With r²SCAN, we obtain for strontium silver gallium silicide (SrAgGa2Si) [Imm2, no. 44] an electrons per atom (filled shells, Si 3p) of 3.2 and a band centre from the Fermi level (filled shells, Si 3p) of -3.19 eV.

With r²SCAN, we obtain for intermetallic Mg6RhAu3 [P2_1/m, no. 11] an electrons per atom (filled shells, Rh 4d) of 9.0, a band centre from the Fermi level (filled shells, Rh 4d) of -2.03 eV, an electrons per atom (filled shells, Au 5d) of 9.8 and a band centre from the Fermi level (filled shells, Au 5d) of -5.12 eV.